Computed values

crystal & space group & case & method & remark & result \\
\hline
an O vacancy holding two H in amorphous In-Ga-Zn oxide (In:Ga:Zn = 2:1:2) & - & Fermi level at the conduction band minimum, against ½O2 and ½H2 & DD-PBE0 & a learned potential made the glass; not checked against measurements & standard deviation over sites of the formation energy (charge +2) 0.45 eV; standard deviation over sites of the formation energy (charge 0) 0.35 eV \\
Si2N2O & Cmc21 & B on Si's site, charge 0, spin 1/2, about C1 symmetry, nucleus: O with 2 Si at 1.61 to 1.64 Å, 2.73 Å from the atom with the most spin & r2SCAN on HSE06 geometries & in a test radical the isotropic part was over 25% off the all-electron value & isotropic ¹⁷O hyperfine coupling a -0.93 MHz; axial ¹⁷O hyperfine coupling b (A∥ = a + 2b) -4.01 MHz \\
the reaction Mo((CH3)3CN)2(N(CH3)2)2(g) + 3/2 CH3OH(g) → Mo(s) + 4 HCN(g) + 3/2 CO(g) + 8 CH4(g) & - & - & ωB97M(2) with measured sublimation enthalpies & the same calculation in ωB97M-V missed its lab check & reaction enthalpy at 298 K 1.87 eV \\
transition state in the aqueous oxidation of the Ge-Si bond of Ge(SiH3)(OH)2-SiH3 (a cluster model of SiGe) by Cl2 & - & 3 further explicit waters, etchant at 1 mol/L, one-step oxidation; at this point: Ge-Cl forms, Si-Cl forms, Ge-Si breaks and Cl-Cl breaks & ωB97M-V/SMD//B3LYP-D4 & - & Ge-Si Wiberg bond order (bond to the leaving group) 0.69; intrinsic atomic orbital charge on the central Ge 0.91 e; intrinsic atomic orbital charge on the leaving Si 0.39 e; Ge-Cl Wiberg bond order (forming bond) 0.14 \\
adjacent S vacancies in the same plane of free-standing monolayer 1T-ZrS2 & - & - & HSE06 & depends on the cell's size; not checked against measurements & binding energy (positive if they attract) (between neutral defects) -0.13 eV \\
beta-Si3N4 & - & O_i–P_Si, defect charge of -1 & r2SCAN & such values missed their lab check & initial-state N 1s binding-energy shift from the perfect crystal (one atom 3.9 Å from the defect's centre) -0.56 eV; initial-state Si 2p binding-energy shift from the perfect crystal (one atom 4.0 Å from the defect's centre) -1.40 eV; initial-state N 1s binding-energy shift from the perfect crystal (one atom 4.0 Å from the defect's centre) -0.72 eV; initial-state Si 2p binding-energy shift from the perfect crystal (one atom 4.2 Å from the defect's centre) -1.42 eV; initial-state N 1s binding-energy shift from the perfect crystal (one atom 4.4 Å from the defect's centre) -0.67 eV; initial-state N 1s binding-energy shift from the perfect crystal (mean over 2 atoms 5.3 Å from the defect's centre) -0.71 eV \\
aqueous conversion of [VO(H3SiO4)(OH)(H2O)3]⁺ (distorted octahedral, singlet, ligand bound by 1 O, protonated at O ×3) to [VO(H3SiO4)(OH)(H2O)2]⁺ (square pyramidal, singlet, ligand bound by 1 O, protonated at O ×3) & - & balanced by liquid water; ligand, in any protonation state: silicate & PBE0-D3(BJ)/SMD//B3LYP-D4 with no outer waters & not checked against measurements & standard Gibbs energy change at 25 °C 6.5 kJ/mol \\
amorphous SiO2 with 4.1 OH per nm² & - & reaction O-H* + SiMe2(NMe2)2 → O-SiMe2(NMe2)* + HNMe2 (SiMe2(NMe2)2 = bis(dimethylamino)dimethylsilane), 1.45 nm² cell & optB88-vdW//r2SCAN+rVV10 & not checked against measurements; one patch of a glass that a learned potential made; the slab has a lower form & reaction energy (from the separated reactants to the adsorbed products) -1.88 eV; reaction energy (from the separated reactants to the separated products) -1.33 eV; desorption energy of the gaseous product 0.54 eV \\